Compound; Space group; System; experimental value; Method; Remark; Result
AgPd₁₄Sc; P4/mmm; neutral Pd vacancy (V(Pd)) (site 4 of 5), 32-atom simulation cell, with respect to the elemental phases; -; optB88-vdW; doubtful: it includes the strain energy of another functional's geometry; formation energy 1.09 eV
K₂NaO₄Sb; I-4; (100) face, 15.3 Å thick film; -; LDA; -; calculated smallest direct gap 2.357 eV
Cu₄La₃Zn₇; C2/m; -; -; HSE; -; density of states within about 0.4 eV of the Fermi level 0.451 states/eV per atom
rock-salt indium monophosphide; -; Fe replacing In (Fe(In)), 6.25% Fe-doped; -; GGA-PBEsol; -; density of states within about 0.4 eV of the Fermi level 0.479 states/eV per atom
CrV₈; I4/mmm; -; -; HSE; doubtful: it includes the strain energy of another functional's geometry; formation energy 0.10 eV per atom
AsC₂GaMn₄; P-6m2; (11-20) face, 7.3 Å thick film; -; GGA-PBEsol; -; surface energy 2.03 J/m²
Mo₃ReS₁₀Ta; Cm; two-dimensional (2D) nanosheet, 2L; -; r2SCAN+D3(BJ); doubtful; ionization potential 5.22 eV
URuGa; P-62m; -; band gap 0 eV (ZrNiAl type, a metal, no gap); r²SCAN; -; calculated band gap 0.00 eV
Cu₇Zn₂; P-62m; (10-10) face, 18.0 Å thick film; -; GAM; doubtful; density of states within about 0.2 eV of the Fermi level 0.353 states/eV per atom
CI₂Y₂; R-3m; two-dimensional (2D) nanosheet, 2L; -; r2SCAN+D3(BJ); -; ionization potential 5.34 eV
TaV2; P63/mmc; (10-10) surface, 13.1 Å film; -; r²SCAN; -; surface energy 2.95 J/m²
ordered Sn₀.₀₆₂₅Si₀.₄₃₇₅Ge₀.₅; Amm2; neutral Si vacancy (V(Si)) (site 3 of 4), 48-atom simulation cell, with respect to the elemental phases; -; r2SCAN+SOC; doubtful: it includes the strain energy of another functional's geometry; formation energy 3.17 eV
Al₆InN₈Sc; C2/m; -; -; GGA-PBEsol; -; "calculated widest gap near the Fermi level 1.935 eV; calculated gap between filled and empty levels 1.935 eV"
Ni₄PdTi; F-43m; neutral Ti-on-Pd antisite defect (Ti(Pd)), 24-atom simulation cell, with respect to the elemental phases; -; HSE; doubtful: it includes the strain energy of another functional's geometry; formation energy -0.67 eV
BeCs₄P₂; R-3m; (11-20) face, 12.0 Å thick film; -; PET-MAD-S 1.6 (machine-learned potential); -; surface energy 0.28 J/m²
O₄V₂Zn; P3m1; neutral interstitial O (Oᵢ), 42-atom host supercell; -; HSE; -; "density of states within about 0.4 eV of the Fermi level 0.053 states/eV per atom; spin polarisation near the Fermi level 96.54 %; net spin moment of the cell 22 μB; largest spin moment on one atom 1.663 μB"